Simulation summary

DFT (PBE) run on MnTe2 (manganese ditelluride) (Pa-3), (001)-oriented surface, 6.4-Å-thick slab finished: near-Fermi-level density of states (DOS, window half-width ≈ 0.2 eV) = 0.833 states/eV per atom, near-EF spin polarization = -4.94 %, largest atomic spin magnetic moment = 3.641 Bohr magnetons
DFT (PBEsol) run on Ba2Bi3 (Immm), (010) surface, 7.8 Å film finished: mean distance to the closest neighbouring atom = 3.288 Å, distance between the top and bottom atomic planes of the slab = 6.890 Å, minimum interatomic distance = 3.004 Å
HSE06@PBE run on HfZrO4 (HZO) (P2_1/m), (010)-oriented surface, 5.4-Å-thick slab finished: calculated band-gap energy = 5.56 eV
DFT-LDA run on SnSi3O8 (Cmmm), N substituting for O (next to 2 Si and 1 Sn), 12.5% N finished: lattice parameter a = 6.017 Å, b lattice parameter = 6.206 Å, lattice parameter c = 5.669 Å, ⟨d⟩ from the doped site to its 3 NNs = 1.858 Å, per-atom volume change ΔV/V0 = 1.824 %
DFT (PBEsol) run on BrClCsTl(110) surface (P4mm), 3.4-Å-thick slab (remark: doubtful: it includes the strain energy of another functional's geometry) finished: surface energy = 0.12 J m⁻²
PW91 run on Bi2MnSe2Te2 (R-3m), ultrathin sheet, 1L finished: electron affinity χ = 4.35 eV
RPBE run on CuPt (P4/mmm) (remark: doubtful: the cell and its end members may not have kept one structure) finished: ΔH_mix from the Fm-3m end members Cu and Pt = -123.1 meV atom⁻¹
rev-vdW-DF2 run on Fe2SSe (P4mm) finished: minimum optical phonon frequency ω_min at the Γ point (imaginary modes negative) = 185.5 cm⁻¹
DFT (PBEsol) run on Ga4NP3 (P-43m), point defect Se(N), 1 of 4 replaced (remark: doubtful: it includes the strain energy of another functional's geometry) finished: substitution energy E_sub = -1.10 eV
DFT (PBEsol) run on GaIn2Sb3 (P3m1), point defect Si(In) (site 1 of 2), 1 of 8 replaced finished: substitution energy E_sub = 1.05 eV
HSEsol run on WSTe (P63mc) finished: calculated minimum direct energy gap = 2.004 eV
DFT (PBE) run on TiFeSb4 (I422) finished: ΔEf = -0.12 eV/atom
DFT (PBEsol) run on CoFe2Pd(110) surface (P4/mmm), 3.8-Å-thick slab finished: surface energy = 2.30 J m⁻²
r2SCAN+rVV10 run on SSeZr (P6_3mc), point defect Zr(i) (q = 0), 24-atom cell, chemical potentials of the pure elements (remark: doubtful: it includes the strain energy of another functional's geometry) finished: energy of formation = -3.89 eV
MACE-MPA-0 (machine-learned potential) run on L12 ScPt3 (Pm-3m), neutral Pt-on-Sc antisite, 32-atom cell, Pt-rich finished: energy of formation = 0.15 eV
MACE-MPA-0 (machine-learned potential) run on MoSi4W (Cmmm) (remark: without LO-TO splitting) finished: highest phonon wavenumber at q = 0 (without LO–TO splitting) = 394 cm⁻¹
rev-vdW-DF2 run on PtTe2 (platinum ditelluride) (P-3m1), point defect Bi(Te), 1 of 18 replaced finished: substitution energy E_sub = 0.14 eV
DFT (PBEsol) run on cubic BaCl2 (Fm-3m), (111) surface, 12.8 Å film finished: E_vac − E_VBM = 7.13 eV
DFT (PBE) run on As3Mg2Sn2(11-20) surface (R3m), 4.0-Å-thick slab finished: mean distance to the closest neighbouring atom = 2.724 Å, distance between the top and bottom atomic planes of the slab = 3.410 Å, minimum interatomic distance = 2.616 Å
vdW-DF-cx run on Ga2InP3 (P2_1), point defect v(P) (q = 0) (site 3 of 3), 24-atom cell, chemical potentials of the pure elements (remark: doubtful: it includes the strain energy of another functional's geometry) finished: energy of formation = 2.94 eV
DFT-LDA run on CGe3(11-20) surface (P3m1), 7.2-Å-thick slab finished: E_vac − E_VBM = 4.88 eV
PBE+D3(BJ) run on AgSe (F-43m), point defect v(Se) (q = 0), Ag-rich limit, 32-atom supercell (remark: doubtful) finished: energy of formation = 0.91 eV
DFT-LDA run on Cl2ILi3(100) surface (I4/mmm), 5.8-Å-thick slab (remark: doubtful: the cell's symmetry or starting geometry may have kept it from a lower structure) finished: E_vac − E_VBM = 4.77 eV
HSE06 hybrid DFT run on Ge3Sb2Se2STe3 (Cm) (remark: doubtful: it includes the strain energy of another functional's geometry) finished: formation energy referenced to the Cm phases of Ge3Sb2Se3Te3 and Ge3Sb2S3Te3 = 7.905 meV atom⁻¹